First-principles data

Crystal & Space group & Theory & Excess enthalpy over a mechanical mixture of Pmn21 SnGe3 and Pmn21 SnSi3 [meV/atom] \\
\hline
SnSiGe2 & Pmn21 & HSE06 hybrid DFT & 6.658 \\